First-principles data

Compound & Symmetry & Case & Theory & Remark & Result \\
\hline
tetragonal Pt$_2$Si & I4/mmm, No. 139 & tensile axis ∥ [100], all other σ$_{ij}$ = 0 & r2SCAN meta-GGA & - & true tensile stress σ at ε = 1% 1.55 GPa; true tensile stress σ at ε = 2.5% 3.94 GPa; true tensile stress σ at ε = 5% 7.65 GPa; true tensile stress σ at ε = 7.5% 11.5 GPa; true tensile stress σ at ε = 8.8% 13.2 GPa; true tensile stress σ at ε = 9.4% 13.9 GPa \\
rupture of the Si–N linkage of Si(NH$_2$)$_2$(OH)–N(SiH$_3$)$_2$ (a molecular model of silicon nitride) by H$_3$PO$_4$ and H$_3$O⁺ acting together in water & - & 3 extra explicit H2O, [preassociated etchant] = 1 M, associative mechanism & r2SCAN-D4/SMD//B3LYP-D4 & this method missed its lab check; probably overstates the barrier, as another protonated group would leave first; ωB97M-V's Si-N barriers are far below those from measured etch rates & effective activation Gibbs energy at 25 °C (maximum rise above the lowest preceding minimum, reactants included) 35.3 kJ mol⁻¹; log10 k (Eyring, per bond, k in s⁻¹, 25 °C, 1 M preassociated etchant) 6.6 \\